Simulation summary

| crystal | symmetry | case | method | remark | E_f [eV] |
|---|---|---|---|---|---|
| tin silicide (SnSi6) | C2/m, No. 12 | Vac_{Si}^{×} (site 2 of 6), 42-atom cell, Si-rich | r2SCAN+SOC | doubtful: it includes the strain energy of another functional's geometry | 3.65 |
| Ag-Zn-Al compound Ag4Zn2Al | Cmmm, No. 65 | Zn_{Al}^{×}, 28-atom cell, from the pure elements | DFT-r2SCAN | doubtful: it includes the strain energy of another functional's geometry | 0.15 |